| Crystal | Case | Method | Remark | Result |
|---|---|---|---|---|
| gas-phase dissociative electron attachment e⁻ + TaCl4(NHtBu) → TaCl3(NHtBu) + Cl⁻ | - | PBE0-D3(BJ)//ωB97X-D3(BJ) | not checked against measurements | reaction threshold energy from thermochemistry at 0 K 0.21 eV |
| methylated amorphous SiO$_2$ with 2.8 Si-CH$_3$/nm² and 1.4 OH/nm² (model of SiOCH) | reaction [C7H5O2]* + Ru(tmm)(CO)3 → [C7H5O2]Ru(tmm)(CO)2* + CO (Ru(tmm)(CO)3 = tricarbonyl(trimethylenemethane)ruthenium) at a full inhibitor layer of benzoic acid (bound by PhCOOH + OH* → C7H5O2* + H2O; 0.7 per nm²), 1.45 nm² surface unit cell, gas-phase pressure of 10 Pa | transition-state theory on HSE06-D3(BJ)//r2SCAN+rVV10 | not checked against measurements; an unconfirmed saddle; one patch of a glass that a learned potential made; the slab may have a lower form; with estimated vibrations | log10 of the first-order rate constant for reaction of the adsorbed species, in s⁻¹, at 250 °C -5.5 |